DFT results

- amorphous Al50Si50 oxynitride with 48% N: r2SCAN meta-GGA (remark: a learned potential made the glass) dielectric constant κ (static) 8.19
- a-ZrO$_2$-HfO$_2$-La$_2$O$_3$-TiO$_2$ (molar ratio 40:28.6:14.3:17.1): r2SCAN meta-GGA (remark: a learned potential made the glass) dielectric constant κ (static) 22.9